| Formula | Space group | Theory | Result |
|---|---|---|---|
| Cr3AlB4 | Pmmm | r²SCAN | occupation n_3d per Cr atom 5.2; DOS-weighted average of E − EF over occupied Cr 3d states -2.70 eV; occupation n_3p per Al atom 2.0; DOS-weighted average of E − EF over occupied Al 3p states -4.51 eV; occupation n_2p per B atom 2.5; DOS-weighted average of E − EF over occupied B 2p states -5.88 eV |
| RbHg2I | Cmcm | r²SCAN+rVV10 | occupation n_4p per Rb atom 6.0; centre of gravity of the occupied Rb 4p states with respect to the top of the valence band -10.44 eV; occupation n_5d per Hg atom 10; centre of gravity of the occupied Hg 5d states with respect to the top of the valence band -5.68 eV; occupation n_5p per I atom 5.7; centre of gravity of the occupied I 5p states with respect to the top of the valence band -1.46 eV |
| tetragonal titanium palladium antimonide (TiPd6Sb) | P4/mmm, #123 | r²SCAN | occupation n_3d per Ti atom 2.6; DOS-weighted average of E − EF over occupied Ti 3d states -2.77 eV; occupation n_4d per Pd atom 9.3; DOS-weighted average of E − EF over occupied Pd 4d states -3.29 eV; occupation n_5s per Sb atom 1.6; DOS-weighted average of E − EF over occupied Sb 5s states -10.18 eV |
| Ba3Sb4 | Fdd2 | r²SCAN+rVV10 | occupation n_5p per Ba atom 6.0; centre of gravity of the occupied Ba 5p states with respect to the top of the valence band -13.38 eV; occupation n_5s per Sb atom 1.8; centre of gravity of the occupied Sb 5s states with respect to the top of the valence band -8.46 eV; occupation n_5p per Sb atom 4.2; centre of gravity of the occupied Sb 5p states with respect to the top of the valence band -1.64 eV |
| CeGdSe4S2 | Amm2 | r²SCAN+rVV10 | occupation n_4p per Se atom 4.1; DOS-weighted average of E − EF over occupied Se 4p states -3.25 eV; occupation n_3p per S atom 4.6; DOS-weighted average of E − EF over occupied S 3p states -3.08 eV |
| monoclinic SrSn(PO4)2 | C2/c, #15 | r²SCAN | occupation n_5s per Sn atom 0.6; centre of gravity of the occupied Sn 5s states with respect to the top of the valence band -8.15 eV; occupation n_5p per Sn atom 0.9; centre of gravity of the occupied Sn 5p states with respect to the top of the valence band -5.66 eV; occupation n_3p per P atom 1.1; centre of gravity of the occupied P 3p states with respect to the top of the valence band -4.87 eV |
| KSn2Br5 | I4/mcm | r²SCAN+rVV10 | occupation n_3p per K atom 6.0; centre of gravity of the occupied K 3p states with respect to the top of the valence band -12.62 eV; occupation n_5s per Sn atom 1.9; centre of gravity of the occupied Sn 5s states with respect to the top of the valence band -4.82 eV; occupation n_5p per Sn atom 1.5; occupation n_4p per Br atom 5.4 |
| Sc2Pt4GaAl | P-3m1 | r²SCAN | occupation n_4p per Ga atom 2.3; DOS-weighted average of E − EF over occupied Ga 4p states -3.86 eV; occupation n_3p per Al atom 2.2; DOS-weighted average of E − EF over occupied Al 3p states -3.84 eV |
| monoclinic caesium tin chloride | - | r²SCAN+rVV10 | occupation n_5p per Cs atom 6.0; centre of gravity of the occupied Cs 5p states with respect to the top of the valence band -6.95 eV; occupation n_5s per Sn atom 1.8; centre of gravity of the occupied Sn 5s states with respect to the top of the valence band -4.45 eV; occupation n_5p per Sn atom 1.5; occupation n_3p per Cl atom 5.5 |
| tetragonal strontium calcium bismuth fluoride (SrCaBiF2) | I4mm, #107 | r²SCAN | occupation n_6s per Bi atom 1.9; DOS-weighted average of E − EF over occupied Bi 6s states -10.52 eV; occupation n_6p per Bi atom 4.4; DOS-weighted average of E − EF over occupied Bi 6p states -1.89 eV; occupation n_2p per F atom 5.8; DOS-weighted average of E − EF over occupied F 2p states -7.13 eV |
| triclinic C20H32Cl9In3P4 | P1, #1 | r²SCAN+rVV10 | occupation n_5s per In atom 0.9; centre of gravity of the occupied In 5s states with respect to the top of the valence band -6.31 eV; occupation n_5p per In atom 1.5; occupation n_2p per C atom 3.3; occupation n_3p per P atom 2.9; occupation n_1s per H atom 0.6 |
| RhIrCu | P4/nmm | r²SCAN | occupation n_4d per Rh atom 8.3; DOS-weighted average of E − EF over occupied Rh 4d states -2.86 eV; occupation n_5d per Ir atom 7.8; DOS-weighted average of E − EF over occupied Ir 5d states -3.91 eV; occupation n_3d per Cu atom 9.7; DOS-weighted average of E − EF over occupied Cu 3d states -2.69 eV |
| Na3La2PuTe6 | C2/m | r²SCAN+rVV10 | occupation n_5s per Te atom 1.7; centre of gravity of the occupied Te 5s states with respect to the top of the valence band -10.07 eV; occupation n_5p per Te atom 4.7; centre of gravity of the occupied Te 5p states with respect to the top of the valence band -1.67 eV |
| tetragonal AsTe | I4/mmm, #139 | r²SCAN+rVV10 | occupation n_4s per As atom 1.9; DOS-weighted average of E − EF over occupied As 4s states -10.91 eV; occupation n_4p per As atom 3.2; DOS-weighted average of E − EF over occupied As 4p states -3.67 eV; occupation n_5s per Te atom 1.9; DOS-weighted average of E − EF over occupied Te 5s states -11.67 eV |
| trigonal bismuth cobalt ruthenium oxide (BiCoRuO6) | P312, #149 | r²SCAN+U | occupation n_6s per Bi atom 1.6; DOS-weighted average of E − EF over occupied Bi 6s states -8.75 eV; occupation n_6p per Bi atom 1.1; DOS-weighted average of E − EF over occupied Bi 6p states -4.81 eV; occupation n_3d per Co atom 7.1; DOS-weighted average of E − EF over occupied Co 3d states -2.64 eV |
| trigonal potassium calcium molybdenum fluoride (KCaMoF6) | P-31c, #163 | r²SCAN+U | occupation n_3p per K atom 6.0; centre of gravity of the occupied K 3p states with respect to the top of the valence band -11.69 eV; occupation n_4d per Mo atom 3.8; centre of gravity of the occupied Mo 4d states with respect to the top of the valence band -2.35 eV; occupation n_2p per F atom 5.7; centre of gravity of the occupied F 2p states with respect to the top of the valence band -4.08 eV |